First-principles data

Calculations on an ordered monolayer of the sulfonic acid C8H18O3S (R-SO3H → RSO3* + ½ H2, R = octyl) on bare Ag(111) surface (1-molecule cell, 3.47 molecules/nm²) with rev-vdW-DF2 (remark: this kind of calculation missed its lab check; such changes were mostly too negative) yield a work function change upon coating of -0.83 eV.
Calculations on an unsupported ultrathin film of alpha-phase Al2O3 (corundum, R-3c) consisting of 7 cation layers parallel to (0001) (4.8 × 4.8 × 13.0 Å indexing cell, p(2×2), bare, 1 Sc_Al per 78 Å² cell, dopants away from both surfaces in the middle layers) with one-shot HSE06 on r2SCAN+rVV10 orbitals and geometries (remark: not checked against measurements; the k-mesh can miss a band edge) yield an IE (higher-E_vac face) of 7.51 eV, a depth of the valence band maximum below the lower of the two surface vacuum levels of 7.36 eV, an EA (higher-vacuum-level surface) of 1.33 eV, an E_vac − E_CBM on the side where the vacuum level is lower of 1.18 eV and a computed E_gap (counting any surface states) of 6.18 eV.
Calculations on decomposition of adsorbed WO(C2H5)F3 to adsorbed WOF3 and adsorbed C2H5 on the W(110) surface with harmonic transition-state theory on optB88-vdW//rev-vdW-DF2 (remark: the same calculation in rev-vdW-DF2 missed its lab check on barriers) yield a log10 k_fwd (s⁻¹) at 200 °C of 7.1, a log10 k_fwd (s⁻¹) at 300 °C of 8.2, a log10 k_fwd (s⁻¹) at 400 °C of 9.0 and a log10 of the site-normalized backward rate constant in s⁻¹ at unit coverages, 300 °C of 0.0.
Calculations on an ordinary Ge-Ge bond with one extra F, near the interface of GeO2 with Ge(001) (distance from interface 1 into the Ge: 1.1 Å) with HSE06 (remark: one site in one model; this method missed its lab check) yield an isotropic Ge-73 hyperfine coupling constant of the atom with the largest spin density, charge state 0 of -208.8 MHz.
With TASK on r2SCAN+rVV10 geometries, we obtain for a shorted capacitor of polar (Pca21) ZrO2 (111) between Ru(0001) electrodes (6 cation planes thick, hcp Ru strained to fit the film, abrupt single-domain model, polarization counted from cubic fluorite, with 1/2 O removed and 1/2 N added for each outermost cation at its top interface) (remark: not checked against measurements; such voltages were far off in lab checks, mostly with the wrong sign) a V_built-in (top-electrode minus bottom-electrode electron barrier, zero electric displacement) of -0.26 V.
Calculations on vacancy-mediated migration of Cr in MoSi2 (I4/mmm, no. 139) (replacing molybdenum, with a molybdenum-site vacancy as its partner) with optB86b-vdW on r2SCAN geometries (remark: not checked against measurements; an upper bound; activation energies built on it missed their lab check) yield a migration energy in the (001) plane of 5.92 eV, an upper bound on the migration barrier for three-dimensional diffusion of 7.78 eV and a maximum saddle-point energy of the dopant-moving jumps, with the lowest dopant–vacancy pair as zero of 5.28 eV.
Calculations on MoO2Cl2 adsorbed on Mo(321) precovered with 7.2 Cl per nm² (1.11 nm² cell) with RPBE//rev-vdW-DF2 (remark: the same calculation in rev-vdW-DF2 missed its lab check on clean surfaces; the layer rearranges into a higher form than its reference, and a lower one may exist; an adsorbed state may be short-lived; it may split as it lands) yield a change in E_ads with respect to the pristine surface (positive = less strongly bound) of 3.74 eV.
With HSE06-D3//r2SCAN+rVV10, we obtain for the NH2/α-Al2O3(1-102) adsorption system, bare surface (adsorbed without dissociation, 0.82/nm²) (remark: not checked against measurements) an energy of adsorption, negative when adsorption is favorable of -1.48 eV.
With RPBE//rev-vdW-DF2, we obtain for Ni(iPr-dad) adsorbed on Al-terminated NiAl(100) (iPr-dad: 1,4-diisopropyl-1,4-diazabutadiene) (remark: the same calculation in rev-vdW-DF2 missed its lab check) a formation energy referenced to solid Ni and gas-phase CH4, NH3 and H2 of 7.51 eV.
With r2SCAN+rVV10, we obtain for ZrO2:Ce (Pca2₁, Ce on 6.25% of cation sites) ((111) film, +1% biaxial strain, Zr30Ce2O64 SQS cell, homogeneous polarization switching via the tetragonal phase) (remark: this method missed its lab check; real films switch at far lower fields) a forward-switching intrinsic Ec, from the steepest gradient of the energy–polarization path of 8.1 MV/cm and an intrinsic coercive field for backward switching, from the steepest slope of the energy path of 7.9 MV/cm.
With LAK on r2SCAN geometries, we obtain for an O atom (bonded to 2 In and 2 Ga; 3.58 Å from the defect) at an O vacancy (charge +2; the missing O was bonded to 2 In and 2 Ga; nearest metals Ga at 2.1 Å, In at 2.3 Å, Ga at 2.4 Å, In at 2.7 Å and Ga at 3.3 Å) in amorphous InGaZnO_x (In/Ga/Zn molar ratio 2/3/1) (remark: such values missed their lab check; a learned potential made the glass) an oxygen-17 quadrupolar coupling C_Q of 1.77 MHz.
Calculations on an O atom (bonded to 1 In and 2 Ga at 1.80 to 2.18 Å) in amorphous In-Ga mixed oxide with a molar In-to-Ga ratio of 1:5 (defect-free, melt-quenched sample 6) with LAK on r2SCAN geometries (remark: such values missed their lab check; a learned potential made the glass) yield an oxygen-17 quadrupolar coupling C_Q of 4.82 MHz.